MgPtB2O6 in R-3, #148, neutral V_O defect, O-rich by DFT-r2SCAN -> E_form 4.6 eV